[PBEsol] Sn2HfTiO6 (space group Amm2), +2.4% uniaxial strain along [001]: m_e* = 0.99 m0
[rev-vdW-DF2] Ga3AlB2N6 (space group Amm2, orthorhombic), at p = 0.5 GPa: m_e* = 0.34 m0